## SiH₃SiH₂ adsorbed on the N(CH₃)₂-precovered Si-terminated TaSi₂(101̄2) surface (3.9 N(CH₃)₂/nm²), periodic surface cell of 1.53 square nanometres
RPBE//rev-vdW-DF2 results
remark: the same calculation in rev-vdW-DF2 missed its lab check on clean surfaces; the surface itself rearranges; an adsorbed state may be short-lived
formation energy (against SiH4(g) and H2(g)): 0.36 eV
change in adsorption energy from the clean surface (positive if weaker): 0.81 eV

## SiH2CH3 adsorbed on Si-terminated tetragonal WSi2(112) precovered with 16.9 F per nm², 1.24 nm² cell
optB88-vdW//rev-vdW-DF2 results
remark: the same calculation in rev-vdW-DF2 missed its lab check on clean surfaces; the surface itself rearranges; the layer rearranges into a lower form than its reference; the layer has a lower arrangement that the search missed; may include a further rebuilding of the surface
formation energy (against CH4(g), SiH4(g) and H2(g)): 0.37 eV

## extra O atom at an interstitial site near the amorphous HfO₂/amorphous InGaZnO₄ interface, 3.8 Å into the amorphous HfO2 from interface 1, bonded to 3 Hf at charge +2, bonded to 1 Ga + 2 Hf + 1 In at charge -2, Fermi level at the VBM of amorphous InGaZnO4, against O2 molecules
HISS results
remark: one site in one model; the defect moves or rebonds away from this site; not checked against measurements
formation energy (charge +1): -1.25 eV
formation energy (charge 0): 0.57 eV
formation energy (charge -1): 4.16 eV

## cyclo-CH(O)CHCHCHCHCH adsorbed on Ir(100)
r2SCAN+rVV10//rev-vdW-DF2 results
remark: the same calculation in rev-vdW-DF2 missed its lab check
formation energy (against H2O(g), CH4(g) and H2(g)): 5.18 eV

## N* on EtCp-precovered Rh(111) (1.9 EtCp/nm²), periodic surface cell of 1.57 square nanometres
RPBE//rev-vdW-DF2 results
remark: the same calculation in rev-vdW-DF2 missed its lab check on clean surfaces
formation energy (against NH3(g) and H2(g)): 0.87 eV

## SiCl₂I/CoSi₂(110) with mixed Co/Si termination
RPBE//rev-vdW-DF2 results
remark: the same calculation in rev-vdW-DF2 missed its lab check; some starts fell apart, so it may be short-lived
formation energy (against HCl(g), SiH4(g), HI(g) and H2(g)): -2.66 eV

## C2H5 adsorbed on Mo(110) precovered with 5.3 Br per nm², 1.12 nm² cell
r2SCAN+rVV10//rev-vdW-DF2 results
remark: the same calculation in rev-vdW-DF2 missed its lab check on clean surfaces; the layer rearranges into a higher form than its reference, and a lower one may exist
formation energy (against CH4(g) and H2(g)): 1.10 eV
change in adsorption energy from the clean surface (positive if weaker): 0.72 eV

## germanium monovacancy near the interface of HfO₂ with the (001) face of germanium, HfO₂ on the upper Ge(001) face, interface 1, 7.5 Å into the Ge, site with 4 Ge bonds, EF = E_VBM(Ge), μ from Ge
DFT (r2SCAN) results
remark: one site in one model; not checked against measurements
formation energy (charge -3): 3.39 eV

## CH₂ adsorbed on CH₃-precovered Ru(0001) with 5.9 CH₃ per nm², periodic surface cell of 1.02 square nanometres
RPBE//rev-vdW-DF2 results
remark: the same calculation in rev-vdW-DF2 missed its lab check on clean surfaces
formation energy (against CH4(g) and H2(g)): 1.23 eV
change in adsorption energy from the clean surface (positive if weaker): 0.29 eV

## Ru(CO)/RuAl(110) with mixed Al/Ru termination
r2SCAN+rVV10//rev-vdW-DF2 results
remark: the same calculation in rev-vdW-DF2 missed its lab check; some starts fell apart, so it may be short-lived; the slab's lower magnetic state isn't used
formation energy (against Ru(s), CH4(g), H2O(g) and H2(g)): 2.64 eV

## extra Ga atom at an interstitial site near the amorphous Al₂O₃/amorphous InGaZn₄O₇ interface, 4.6 Å into the amorphous Al2O3 from interface 2, bonded to 4 O at charge +3, bonded to 1 O at charge +1, Fermi level at the VBM of amorphous InGaZn4O7, against α-Ga
DFT (r2SCAN) results
remark: one site in one model; not checked against measurements
formation energy (charge +2): -1.83 eV
formation energy (charge +1): -0.23 eV

## interstitial N₂ molecule in amorphous In-Ga-Zn oxide (In:Ga:Zn = 1:1:4), for EF at the CB minimum and a reservoir of N₂ gas, at the edge of a void where it settles at charge 0 as undissociated N₂, one N having zero metal coordination and its partner attached to Zn at 2.46 Å
DFT (r2SCAN) results
remark: a learned potential made the glass; not checked against measurements; without dispersion; one site in one model; includes a lasting rearrangement of the glass
formation energy (charge 0): 1.05 eV